DFT results

rSCAN gives a (110) slab of antifluorite Mg<sub>2</sub>Ge in Fm-3m, No. 225 (13.5 Å film) (remark: doubtful: it includes the strain energy of another functional's geometry) a surface energy of 0.85 J/m².
r²SCAN gives the (100) surface of SrRuRhSi2 in I-4m2 (4.2 Å film) a surface energy of 1.76 J/m².
r²SCAN predicts that a (010) slab of orthorhombic Pd<sub>3</sub>La<sub>3</sub>Ge in Imm2, No. 44 (6.5 Å film) has a surface energy of 1.10 J/m².
r²SCAN+D4 predicts that the (11-20) surface of BaCdOPo in P63mc (8.9 Å film) (remark: doubtful: it includes the strain energy of another functional's geometry) has a surface energy of 0.36 J/m².
TM predicts that a (100) slab of orthorhombic Ti<sub>5</sub>Ge in Cmmm, No. 65 (5.8 Å film) (remark: doubtful: it includes the strain energy of another functional's geometry) has a surface energy of 2.06 J/m².
PET-OMat-S+D3(BJ) (machine-learned potential) gives a (110) slab of orthorhombic Bi<sub>3</sub>NaO<sub>4</sub>Br<sub>2</sub> in Amm2, No. 38 (3.9 Å film) a surface energy of 0.61 J/m².
PBEsol predicts that a (11-20) slab of rhombohedral Sn<sub>2</sub>AuSb in R3m, No. 160 (4.1 Å film) has a surface energy of 0.48 J/m².
SOGGA gives the (111) surface of Ni2As in Fm-3m (9.3 Å film) a surface energy of 1.09 J/m².
r²SCAN+SOC predicts that the (110) surface of TiNb2Mo in Fm-3m (11.3 Å film) (remark: doubtful: it includes the strain energy of another functional's geometry) has a surface energy of 2.26 J/m².
PET-MAD-S 1.6 (machine-learned potential) predicts that a (10-10) slab of trigonal Ru<sub>3</sub>Zr<sub>2</sub>Hf in P-3m1, No. 164 (7.9 Å film) has a surface energy of 2.61 J/m².
HISS gives a (101) slab of tetragonal NiTi<sub>4</sub>Ge<sub>3</sub> in I4/mcm, No. 140 (11.0 Å film) (remark: doubtful: it includes the strain energy of another functional's geometry) a surface energy of 1.75 J/m².
PET-OMat-S (machine-learned potential) predicts that the (11-20) surface of Ti3NiS6 in R-3 (5.8 Å film) has a surface energy of 0.53 J/m².
TM gives the (100) surface of In4S3Se3 in C2 (4.9 Å film) (remark: doubtful: it includes the strain energy of another functional's geometry) a surface energy of 0.40 J/m².
HSE06 predicts that a (100) slab of orthorhombic Ag<sub>5</sub>SrSe<sub>4</sub> in Immm, No. 71 (6.3 Å film) (remark: doubtful: it includes the strain energy of another functional's geometry) has a surface energy of 0.38 J/m².
r²SCAN predicts that a (110) slab of tetragonal ZnAgMn in P4/nmm, No. 129 (3.9 Å film) has a surface energy of 1.60 J/m².
PET-MAD-S 1.6+D3(BJ) (machine-learned potential) predicts that a (100) slab of tetragonal YSrSe<sub>2</sub>F in P4/nmm, No. 129 (6.1 Å film) has a surface energy of 1.01 J/m².
MACE-MPA-0 (machine-learned potential) predicts that a (110) slab of tetragonal AgAu<sub>4</sub>Nb in P4/mmm, No. 123 (8.1 Å film) has a surface energy of 1.16 J/m².
In experiments on Fe (phase not stated), the mean surface energy is 2 J/m² (high temperature, creep of wires). PBEsol gives a (11-20) slab of hexagonal Fe in P6/mmm, No. 191 (7.6 Å film) (remark: doubtful) a surface energy of 2.60 J/m².
vdW-DF2 gives a (11-20) slab of rhombohedral B<sub>4</sub>PAsSb<sub>2</sub> in R3m, No. 160 (8.7 Å film) (remark: doubtful: it includes the strain energy of another functional's geometry) a surface energy of 0.86 J/m².
SevenNet-0 (machine-learned potential) gives a (10-10) slab of hexagonal CoZrC in P-62m, No. 189 (5.1 Å film) a surface energy of 1.85 J/m².
PBEsol gives a (11-20) slab of rhombohedral ZnCaAsH in R-3m, No. 166 (6.1 Å film) a surface energy of 0.76 J/m².
r²SCAN+rVV10 gives the (010) surface of AgCoF4 in Cmmm (7.2 Å film) (remark: not the ground state; doubtful: it includes the strain energy of another functional's geometry) a surface energy of 0.31 J/m².
HSE06 gives a (100) slab of orthorhombic La<sub>3</sub>B<sub>2</sub>N<sub>4</sub> in Immm, No. 71 (7.2 Å film) (remark: doubtful: it includes the strain energy of another functional's geometry) a surface energy of 1.34 J/m².
LDA gives a (100) slab of tetragonal SnMg<sub>2</sub>SrSi in I4mm, No. 107 (6.9 Å film) a surface energy of 1.05 J/m².
HSE06 predicts that a (100) slab of tetragonal MoSc<sub>2</sub>Si<sub>2</sub> in P4/mbm, No. 127 (13.3 Å film) (remark: doubtful: it includes the strain energy of another functional's geometry) has a surface energy of 2.42 J/m².
MACE-MPA-0 (machine-learned potential) gives a (001) slab of orthorhombic Ga<sub>2</sub>NiCa in Cmcm, No. 63 (10.3 Å film) a surface energy of 1.10 J/m².
SevenNet-l3i5 (machine-learned potential) predicts that a (010) slab of monoclinic In<sub>2</sub>CuSe<sub>3</sub>Cl in Cm, No. 8 (6.1 Å film) has a surface energy of 0.37 J/m².
PET-OMAD-S (machine-learned potential) predicts that a (10-10) slab of hexagonal MoHfSi in P-62m, No. 189 (18.2 Å film) has a surface energy of 2.60 J/m².
r²SCAN predicts that a (11-20) slab of trigonal Cu<sub>2</sub>YLaSi<sub>2</sub> in P-3m1, No. 164 (8.3 Å film) (remark: doubtful: the cells may differ in a second way, such as a distortion that only some of them made, so their differences needn't come from the stated change) has a surface energy of 1.51 J/m².
HSE06 predicts that a (010) slab of monoclinic AlGa<sub>2</sub>P<sub>2</sub>Sb in Cm, No. 8 (8.0 Å film) has a surface energy of 0.69 J/m².
HISS gives the (110) surface of MgSc5Ni4 in P4/mmm (4.5 Å film) (remark: doubtful: it includes the strain energy of another functional's geometry) a surface energy of 1.22 J/m².
HSE06 predicts that a (010) slab of monoclinic AlCu<sub>2</sub>Co in C2/m, No. 12 (4.0 Å film) (remark: doubtful: it includes the strain energy of another functional's geometry) has a surface energy of 1.65 J/m².